Calculated properties

* MgO (Fm-3m), Pd substitutional on Mg, charge +1, spin 1/2, about D4h symmetry, nucleus: Mg with 6 O at 2.07 to 2.15 Å, 3.01 Å from the atom with the most spin, mean of 8 alike: HSE (remark: the isotropic part lacks core polarization) isotropic HFCC of magnesium-25 0.58 MHz, ²⁵Mg axial hyperfine parameter b (A∥ = a + 2b) -0.12 MHz